First-principles data

β-Si<sub>3</sub>N<sub>4</sub>, rhenium-for-silicon substitution, charge -1, atom: N with 2 Si at 1.66 to 1.67 Å and 1 Re at 1.99 Å, 2.0 Å from the defect by r²SCAN -> Bader charge of N (ground state) -2.08 e, change in the Bader charge of N (from the perfect crystal) 0.23 e